The (11-20) surface of In2PSb (R3m) (6.7 Å film) was studied in GGA-PBE, where its surface formation energy equals 0.41 J m⁻².
A (100) slab of WGeSi (I4mm) (6.5 Å thick film) was studied in GGA-PBEsol, where its surface formation energy equals 2.60 J m⁻².
Within r2SCAN meta-GGA, a (112̄0) slab of ZnMgSSe (R3m) (4.0 Å thick film) is found to have a surface formation energy of 0.39 J m⁻².
Within DFT-LDA, a (110) slab of CdAuSb (F4̄3m) (4.7 Å thick film) is found to have a surface formation energy of 0.84 J m⁻².
A (100) slab of PdCo (Pmmn) (9.2 Å thick film) was studied in MEAM (force field), where its surface formation energy equals 2.03 J m⁻².
A (001) slab of Ni (Fm3̄m) (13.9 Å thick film) was studied in GGA-PBE (remark: doubtful: it includes the strain energy of another functional's geometry), where its surface formation energy equals 2.27 J m⁻². Measurements on Ni (Fm-3m) find a mean surface energy of 1.9 J/m².
A (010) slab of NbTaO₅ (Cm) (9.6 Å thick film) was studied in r2SCAN meta-GGA (remark: doubtful: it includes the strain energy of another functional's geometry), where its surface formation energy equals 0.90 J m⁻².
Within MACE-MPA-0 (machine-learned potential), the (11-20) surface of Si2CGe (P3m1) (5.1 Å film) is found to have a surface formation energy of 0.83 J m⁻².
Within GGA-PBEsol, a (110) slab of B1 MgO (16.4 Å thick film) is found to have a surface formation energy of 2.33 J m⁻². In the lab, MgO (Fm-3m) shows a surface energy of 1.2 J/m² (298 K).
A (112̄0) slab of TaLaMg₂O₆ (R3̄) (5.6 Å thick film) was studied in RPBE (remark: doubtful: it includes the strain energy of another functional's geometry), where its surface formation energy equals 0.80 J m⁻².
A (010) slab of TiHfSi₂ (Pmn2₁) (6.6 Å thick film) was studied in GGA-PBEsol, where its surface formation energy equals 2.80 J m⁻².
A (101) slab of CuO (P4₂/mmc) (5.0 Å thick film) was studied in GGA-PBE (remark: doubtful: it includes the strain energy of another functional's geometry), where its surface formation energy equals 0.47 J m⁻².